Simulation summary

crystal & case & method & remark & harmonic wavenumber [cm-1] \\
\hline
low-cristobalite SiO2(101) (single-silanol coverage: 4.9 nm⁻²) & loss peak (mostly the O-H stretch of weakly hydrogen-bonded OH bonded to Si) in the infrared difference spectrum (after less before, reacting groups only, field normal to the surface, 20 cm-1 line width) of the step Hf-O-H* + SiMe3(NMe2) → Hf-O-SiMe3* + HNMe2 (earlier: HfCl4 binds at O-H and loses Cl as HCl, then H2O replaces the grafted group's Cl with OH, releasing HCl (three times)), slab model with a cell area of 1.6 nm² & r²SCAN+rVV10 & such values missed their lab check in r2SCAN+rVV10; the product may have lower forms & 3687 \\